First-principles data

Q: What does PBE give for Hf2Zr2CN3 (Cmmm)?
A: The volume is 12.1 Å³ per atom.

Task: estimate the PBEsol result for rhombohedral RbKSn8P6O24 (R3).
Answer: theoretical band gap 3.56 eV

Task: estimate the PBEsol result for the (001) face of monoclinic IrCo (C2/m) (t_film = 8.6 Å).
Answer: mean distance to the nearest neighbour 2.482 Å, distance between the film's outermost nuclei 7.256 Å and shortest distance between two atoms 2.444 Å

Q: What does PBE+D3(BJ) give for Al substituting for W (next to 3 S and 3 Se) in NbW2S4Se2 (Cm) (25% Al)?
A: The density of states within about 0.4 eV of the Fermi level is 0.393 states/eV per atom.

As measured, Pd (fcc, Fm-3m) has a mean surface energy of 2.1 J/m².
Task: estimate the PET-OMAD-S (machine-learned potential) result for the (001) face of fcc Pd (t_film = 9.7 Å).
Answer: surface energy 1.77 J/m²

Q: What does PBE give for tetragonal PbSn4Se5 (I4/mmm)?
A: The theoretical band gap is 0.00 eV.

Task: estimate the LDA result for an As-for-Se substitution (AsSe) (next to 3 W) in trigonal MoWTe2Se2 (P3m1) (As doping level: 25%).
Answer: theoretical gap between filled and empty levels 0.000 eV

Task: estimate the PBEsol result for the (11-20) face of rhombohedral SrSi2 (R-3m) (t_film = 3.9 Å).
Answer: mean distance to the nearest neighbour 2.529 Å, distance between the film's outermost nuclei 2.271 Å and shortest distance between two atoms 2.253 Å

Task: estimate the PET-MAD-S 1.6 (machine-learned potential) result for a neutral Ta-site vacancy (VTa) in monoclinic TaZrS4 (P2/m) (24-atom cell, μi = μi(pure element)) (remark: doubtful: it includes the strain energy of another functional's geometry).
Answer: formation energy 4.23 eV

Task: estimate the GFN1-xTB (tight binding) result for monoclinic Ga2Al5PAs6 (Cm).
Answer: shear modulus (Hill average) 30.14 GPa, Young's modulus (Hill average) 78.24 GPa, highest zone-centre vibration of the computed cell 405.6 cm⁻¹, Poisson's ratio (Hill average) 0.298, Vickers hardness (empirical estimate) 4.552 GPa and longitudinal speed of sound in a polycrystal 5.094 km/s

Task: estimate the PET-OMat-S (machine-learned potential) result for PdPt3Hg2Te6 (P-3m1).
Answer: shear modulus (Hill average) 19.46 GPa, Young's modulus (Hill average) 51.91 GPa, elastic constant C11 91.90 GPa, elastic constant C12 43.46 GPa, elastic constant C13 37.00 GPa and elastic constant C33 61.74 GPa

Q: What does PBEsol give for monoclinic InGaAl2O6 (Cm)?
A: The lattice constant a is 12.44 Å, the lattice constant b is 3.083 Å and the lattice constant c is 5.838 Å.

Q: What does PBE give for PbAs2O6 (P-31m)?
A: The shear modulus (Hill average) is 53.15 GPa, the Young's modulus (Hill average) is 137.4 GPa, the elastic constant C11 is 237.9 GPa, the elastic constant C12 is 97.75 GPa, the elastic constant C13 is 59.54 GPa and the elastic constant C33 is 136.5 GPa.

Task: estimate the LDA result for trigonal TiSSe (P-3m1) (remark: doubtful: it includes the strain energy of another functional's geometry).
Answer: formation energy -1.17 eV per atom

Q: What does PBEsol give for rhombohedral K2ClBr (R-3m)?
A: The volume is 32.8 Å³ per atom.

Task: estimate the r2SCAN+D3(BJ) result for the (100) face of tetragonal Al3P2As (I-4m2) (t_film = 3.9 Å).
Answer: ionization energy 6.05 eV